crystal & symmetry & system & functional & result \\
\hline
trigonal FeC$_6$Si$_2$N$_6$ & P$\bar{3}$m1, #164 & - & RS-DDH & calculated minimum vertical band gap 5.122 eV \\
tetragonal SrCaF$_4$ & P4/mmm, #123 & -2% (001) biaxial strain & DD-RSH-CAM & calculated minimum vertical band gap 13.27 eV \\
monoclinic Ag$_4$Ge$_2$S$_4$TeSe & Cm, #8 & +2% (001) biaxial strain & GW (G₀W₀@r2SCAN) & calculated minimum vertical band gap 1.292 eV \\
GaAl3P2Sb2 & Cm & +3% biaxial strain in the (001) plane, other dimensions held & HSE & calculated minimum vertical band gap 0.748 eV; strain-induced change in total energy 21.49 meV per atom; mean in-plane stress σ$_∥$ (positive = tensile) 4.382 GPa \\